First-principles data

crystal	symmetry	case	method	on-site spring constant k_min of iron in the most compliant direction [eV/Å²]	intermediate principal value of the onsite force-constant tensor Φii of the iron atom [eV/Å²]	largest eigenvalue of the on-site force-constant matrix of Fe [eV/Å²]
wurtzite AlN	P63mc	interstitial Fe, charge +3, 1 unpaired electron	PBEsol	19.2	27.3	27.3